* Mn3W2Cl12 (space group Cm): r2SCAN+U+rVV10 (remark: the magnetic order is undecided) maximum local magnetic moment 4.49 Bohr magnetons, net magnetization 0.41 T
* trigonal SrMnO2 (strontium manganese oxide) (space group P3121, No. 152): r2SCAN+U maximum local magnetic moment 3.83 Bohr magnetons, net magnetization 0.00 T, magnetic energy difference ΔE = E_other − E_FM (lowest-energy other order) -84 meV per magnetic atom
* tetragonal SrMnPF (space group P4/nmm, No. 129): r²SCAN maximum local magnetic moment 3.74 Bohr magnetons, net magnetization 0.00 T, magnetic energy difference ΔE = E_other − E_FM (lowest-energy other order) -568 meV per magnetic atom
* OsCl5 (space group C2/m): r2SCAN+rVV10 maximum local magnetic moment 1.42 Bohr magnetons, net magnetization 0.00 T, magnetic energy difference ΔE = E_other − E_FM (lowest-energy other order) -55 meV per magnetic atom